Calculated properties

According to r²SCAN+rVV10, the reaction Si-H* + Mn(EtCp)2 → Si-Mn(EtCp)* + EtCpH (ligand exchange on a hydrogen-ended surface) on Si(100) (2×1) surface with two H per dimer, one on each dimer atom (cell cross-section 1.18 nm² parallel to the surface) (remark: not checked against measurements; a higher saddle may lie on the way; a spin crossing wasn't calculated; its electronic state is in doubt; the path was followed in a higher electronic state; the saddle covers only a later part of the step; the saddle covers only part of the step) has a reverse activation energy from the adsorbed products of 1.10 eV.